We ran r²SCAN on Ca2AgBiSe4 (P2/m) and found that its bulk modulus is 56 GPa.
We ran r2SCAN+D3(BJ) on ZrSe2O6 (P-3m1) (+3% (0001) biaxial strain, out-of-plane dimension fixed) and found that its mean nearest-neighbour (NN) spacing is 1.747 Å, its d_min(O–first shell) is 1.703 Å and its maximum first-shell O–neighbour separation r_max is 1.703 Å.
We ran GGA-PBEsol on CaAuGa3 (I4mm) and found that its N(E) within ~0.2 eV of E_F is 0.349 states/eV per atom, its G_VRH is 25.35 GPa, its Young's modulus (Voigt–Reuss–Hill average) is 67.90 GPa, its elastic stiffness c11 is 101.0 GPa, its elastic stiffness c12 is 32.98 GPa and its elastic stiffness c13 is 70.93 GPa.
We ran GGA-PBEsol on Hf2TiNi4Ge4 (Immm) and found that its Debye temperature (elastic) is 421.3 K.